Calculated properties

When the solute element Sn at the (110)-oriented free surface of cubic W (space group Im-3m, no. 229) (unreconstructed, with the step along [1-11], on the vicinal (5 4 -1) surface with terraces 11.6 Å wide, one Sn per 8.2 Å of step, relative to Sn in place of a top-layer W atom in the terrace's middle) is calculated with r2SCAN+rVV10 on rescaled PBEsol geometries (remark: not checked against measurements; the guest largely left this site as it relaxed), the site energy of the solute embedded in the lower terrace in place of a top-layer tungsten atom at the step foot is 1.56 eV.